DFT results

amorphous SiO2 with 4.1 OH/nm², band of the O-H stretch of hydrogen-bonded OH bonded to Si (the 3rd highest in wavenumber of 3 such; one mode per cell) at the reacting site before the step O-H* + HfCl4 → O-HfCl3* + HCl, 1.5 nm² cell / PBEsol (remark: one small patch, and a learned potential made the glass) / mean internuclear distance r of the bonds taking part in the stretch 0.993 angstrom
gas-phase silylation Nb((CH3)3CN)(N(CH3)2)3 + Si2H6 → Nb((CH3)3CN)(N(CH3)2)2(SiH3) + SiH3N(CH3)2 / r2SCAN-D4//ωB97X-D3(BJ) (remark: not checked against measurements) / heat of reaction ΔH at 298 K 29.7 kJ/mol
SiCl2(O2CH) + Cl⁺ + 2e⁻ channel in the electron ionization of gas-phase SiCl3(O2CH) / PBE0-D3(BJ)//ωB97X-D3(BJ) (remark: not checked against measurements) / thermochemical onset at 0 K 17.61 eV
single neon atom on a suspended single-layer 1H-WS2 membrane with one sulfur atom missing from its upper side / r2SCAN+rVV10 (remark: r2SCAN+rVV10 missed its lab check on the few such cases measured) / permeation transition-state energy relative to the gas phase 9.16 eV / adsorption energy (in its physisorption well on the upper side, negative if bound) -0.088 eV / barrier to pass through the sheet from its physisorption well on the upper side 9.25 eV
missing O atom near the interface of amorphous HfO2 with amorphous In3GaZn2O8, 6.3 Å into the amorphous In3GaZn2O8 from interface 2, total charge 0, reaction: the O vacancy + H2 → 2 H on its cations / RPBE + transition-state theory with a kT/h prefactor (remark: one path at one site in one model; may include a change elsewhere in the stack; not checked against measurements) / log10(kf/s⁻¹) with zero-point energy correction at 125 °C 4.5 / log10(kf/s⁻¹) with zero-point energy correction at 400 °C 8.2 / log10 k_−1 (k_−1 in s⁻¹, reverse step, ZPE-corrected) at 125 °C 2.9 / log10 k_−1 (k_−1 in s⁻¹, reverse step, ZPE-corrected) at 400 °C 7.2
normal spinel magnesium aluminate, substitutional molybdenum impurity at the aluminum site / r2SCAN with HSE06 band edges (remark: less sure for a partly filled d or f shell; the host's gap may be too narrow) / (+2/+1) charge transition level above the VBM 2.23 eV / (+2/+1) charge transition level below the CBM 4.95 eV / (+1/0) charge transition level above the VBM 3.38 eV / (+1/0) charge transition level below the CBM 3.81 eV / (0/−1) charge transition level above the VBM 6.56 eV / (0/−1) charge transition level below the CBM 0.62 eV
gaseous AlH(OH)2, name: hydridodihydroxoaluminium / ωB97X-D3(BJ) / vibrational zero-point energy 0.934 eV / lowest vibrational frequency in the harmonic approximation 238 cm^-1 / highest normal-mode frequency (harmonic) 3969 cm^-1
AsO2I → AsO2 + I (gas phase) / r2SCAN-D4//ωB97X-D3(BJ) (remark: not checked against measurements) / bond dissociation energy at 0 K 1.54 eV
beta-Si3N4 (0001) with 6.0 OH and 6.0 NH groups per nm², reaction C3H9Si* + H2O → C3H10OSi + H* at a full inhibitor layer of (dimethylamino)trimethylsilane (bound by SiMe3(NMe2) + H* → SiC3H9* + C2H7N; 2.0 per nm²), 1.50 nm² cell, gas at 10 Pa / transition-state theory on ωB97M-V//r2SCAN+rVV10 (remark: r2SCAN+rVV10 missed its lab check on layers' densities and losses; the slab has a lower form) / Arrhenius activation energy of the surface reaction starting from the adsorbed state at 250 °C 1.53 eV / base-10 logarithm of the unimolecular rate constant from the adsorbed state in s⁻¹ at 250 °C -3.0 / log10(k_rev/s⁻¹) at 250 °C -1.3 / Arrhenius-form activation energy for release of the gaseous product from the surface at 250 °C 0.74 eV / log10 of the first-order rate constant for desorption of the gaseous product in s⁻¹ at 250 °C 10.2 / log10 of the reactive uptake coefficient at 250 °C -16.0
Cr on W's site beside O on Se's site in free-standing monolayer 2H-WSe2 / rev-vdW-DF2 (remark: its spin or shape changed in this method; such values missed their lab check) / (0/−1) charge transition level above the VBM 1.39 eV / (0/−1) charge transition level below the CBM 0.21 eV / defect level ε(0/-1) with respect to the vacuum level -3.93 eV
hexagonal palladium silicide (Pd2Si) in P-62m, no. 189, single Pd self-diffusion hop by the vacancy mechanism, 2.82 Å jump with fractional vector -0.34, 0, 0.5, from the 3f Pd site to the 3g Pd site / PBEsol + a wind-force scattering model (remark: the same calculation in r2SCAN missed its lab check; the crystal distorts easily, so it may depend on the cell; its sign is often wrong in transition metals) / wind effective valence times resistivity, K, with the current parallel to the atomic jump (negative sign for a wind force along the electron flow) -208 uOhm cm
gas-phase oxidative-addition TS for CuI + H2 → CuH2I, triplet path / ωB97X-D3(BJ) / H–H distance of the bond being broken 1.29 angstrom / H-H Mayer bond order (breaking bond) 0.14 / Cu-H distance (shorter forming bond) 1.52 Å / Cu-H Mayer bond order (shorter forming bond) 0.79 / Cu-H distance (longer forming bond) 1.84 Å / Cu-H Mayer bond order (longer forming bond) 0.35
gaseous Sn(NMe2)3⁻, singlet, anion of: tris(dimethylamido)tin / ωB97X-D3(BJ) / vibrational zero-point energy 6.594 eV
clean (-111)-oriented slab of monoclinic HfO2, etch step CHF3(g) → CF2 (near the surface, with no covalent bond to it) + F (on 1 Hf) + H (on 1 O) (CHF3 breaking its C-F bond), 1.31 nm² cell / r2SCAN+rVV10 / Bader charge of the reacting Hf atom at the transition state 2.77 e / Bader charge of the reacting O atom at the transition state -1.30 e / Bader charge of the reacting C atom at the transition state 1.40 e / Bader charge of the reacting F atom at the transition state -0.67 e
gas-phase reaction AlH2(NHtBu) → AlH2(NH2) + Me2C=CH2 / r2SCAN-D4//PBE0-D3(BJ) (remark: not checked against measurements) / HTS − H_reactants at 298 K, single step 296.1 kJ/mol
pseudomorphic Al film on Zn(0001) / PBEsol (remark: the same calculation in r2SCAN+rVV10 missed its lab check on wetting) / energy change per atom on transferring metal from its unstrained bulk to monolayer 1 (negative when it wets) 0.31 eV / layer-resolved formation energy per atom, ML 2, relative to unstrained bulk metal 0.18 eV / layer-resolved formation energy per atom, ML 3, relative to unstrained bulk metal 0.16 eV / areal energy cost of depositing the first monolayer from the bulk metal (negative if favorable) 0.86 J/m² / binding energy per atom of the first monolayer relative to free atoms (positive = bound) 3.50 eV / burial energy per atom of the first monolayer, below the substrate's top layer -0.07 eV